C1 Sc1 Te1 Y1 (P6<sub>3</sub>mc, No. 186), neutral native C interstitial, 32-atom cell by DFT (r2SCAN) => N(E) within ~0.4 eV of E<sub>F</sub> 0.231 states/eV per atom